First-principles data

## NbMoS2Se2 [Imm2], neutral Nb vacancy (next to 4 S and 2 Se), 24-atom cell, from the pure elements
DFT (r2SCAN) results
remark: doubtful: it includes the strain energy of another functional's geometry
defect formation energy: 5.4 eV